DFT-r2SCAN predicts that ordered Sc2CTe0.5Se0.5 (P-6m2) has a number of electrons in occupied 5p states per Te atom of 4.6, a centre of gravity of the occupied Te 5p states with respect to the Fermi energy of -3.46 eV, a number of electrons in occupied 4p states per Se atom of 4.8 and a centre of gravity of the occupied Se 4p states with respect to the Fermi energy of -3.97 eV.
DFT-r2SCAN predicts that Nb2Ru5GeB2 (P4/mbm) has a volume per atom of 13 Å3/atom.
r2SCAN+U gives Sr16Fe16O43 (P-1) a volume per atom of 13 Å3/atom.
DFT-r2SCAN gives ScTi2Ir3 (P4/mmm) an absorption cross section per unit volume of a small sphere in water from 400 to 700 nm of 8.9 μm²/μm³ and an absorption cross section per unit volume of a small sphere in water from 700 to 1350 nm of 4.2 μm²/μm³.